Task: estimate the LAK on r2SCAN geometries result for an O atom (bonded to 2 In, 1 Ga and 1 Zn; 2.62 Å from the defect) at interstitial H (charge -1; as a hydroxyl; nearest metals Zn at 2.4 Å, Ga at 2.4 Å, Zn at 2.5 Å, In at 2.7 Å and In at 2.8 Å) in am-InGaZnO4 (remark: such values missed their lab check; a learned potential made the glass; metals trap two of the electrons, and in HSE06 such forms are almost never as stable as charge +1).
Answer: NQCC C_Q for ¹⁷O 2.58 MHz